DFT results

| compound | symmetry | case | functional | remark | largest displacement of a host atom [Å] |
|---|---|---|---|---|---|
| orthorhombic Cd$_2$ZnS$_3$ | Pmn2$_1$ | S$_{i}^{0}$, 24-atom cell | r2SCAN | - | 0.916 |
| rhombohedral Ca$_3$RhFeO$_6$ | R$\bar{3}$c | v$_{O}^{0}$, 44-atom cell | HSE06 | - | 0.243 |
| triclinic La$_2$ScFeO$_6$ | P$\bar{1}$ | Li$_{i}^{0}$, 30-atom cell | PBEsol | not the ground state | 0.720 |
| cubic UGa$_3$ | Pm$\bar{3}$m | B$_{i}^{0}$, 32-atom cell | PBEsol | - | 0.206 |
| trigonal In$_2$AlN$_3$ | P3m1 | v$_{N}^{0}$ (site 4 of 6), 36-atom cell | r2SCAN | - | 0.200 |
| Ba4SrAu2O8 | I4/mmm | neutral H interstitial, 60-atom cell | r2SCAN | - | 0.733 |
| tetragonal Co$_2$NiAl$_3$ | P4/mmm | N$_{i}^{0}$, 24-atom cell | r2SCAN | - | 0.398 |
| triclinic Ba$_2$AgCu | P$\bar{1}$ | v$_{Ag}^{0}$, 32-atom cell | r2SCAN | - | 0.284 |
| tetragonal MgCrPd$_6$ | P4/mmm | H$_{i}^{0}$, 32-atom cell | r2SCAN | - | 0.038 |
| orthorhombic W$_2$TiVO$_8$ | Pmm2 | neutral native vanadium interstitial, 24-atom cell | r2SCAN | - | 0.462 |
| orthorhombic CaH$_2$ | - | He$_{i}^{0}$, 24-atom cell | r2SCAN | - | 0.242 |
| orthorhombic Ta$_3$Mo | Pmma | v$_{Ta}^{0}$ (site 1 of 3), 32-atom cell | r2SCAN | - | 0.142 |